Calculated properties

## monoclinic NdAl3(BO3)4 in C2/c
r2SCAN results
number of 5d electrons per neodymium atom in filled states: 1.1
Nd 5d-band center vs. VBM (occupied states): -3.01 eV
number of 3p electrons per aluminum atom in filled states: 0.7
Al 3p-band center vs. VBM (occupied states): -4.59 eV
number of 2p electrons per boron atom in filled states: 1.0
B 2p-band center vs. VBM (occupied states): -4.74 eV

## Bi2OSe2 in Cmc21
r2SCAN+rVV10 results
number of 4p electrons per selenium atom in filled states: 4.6
Se 4p-band center vs. VBM (occupied states): -2.11 eV